Simulation summary

Formula	Space group	System	Theory	Calculated band-gap energy [eV]	expt.
ordered ZnSiP0.5SbAs0.5	P1	P1 configuration, 50% heteroatomic pairs	HSE12	1.20	-
β-aluminium titanate	-	-1% strain applied along the [001] axis	GLLB-SC	5.10	-
Cu3SbSe4	Fmm2	-	r2SCAN	0.00	Cu3SbSe4 (I-42m): band gap = 0.31 eV (298 K)
PdNiF6	R-3	AFM ↑↓↑↓	HSE06	2.78	-